Computed values

crystal	case	theory	remark	initial-state Bader charge of W (no core hole) [e]	q_Bader(W) with the core hole (hole charge included) [e]
uncovered (110) face of tungsten	surface W atom (bonded to 10 W, and to N of the adsorbate; 0.1 Å above the adsorbate-free surface's top heavy atom; one of 2 alike) beside the adsorbed product of the step SiMe3(NMe2) → SiMe3* + NMe2*, coverage 0.88 per nm²	r²SCAN on r²SCAN+rVV10 geometries	the product may have lower forms	0.27	-0.30